Within PET-OMAD-S (machine-learned potential), MoN2Zr (space group P-6m2, hexagonal) ((0001)-plane biaxial strain: +1%) is found to have an average volume per atom of 12.7 Å3/atom.

Within HSEsol, a free-standing 2D crystal of germanium monosulfide (GeS) is found to have a calculated minimum direct band gap of 2.617 eV.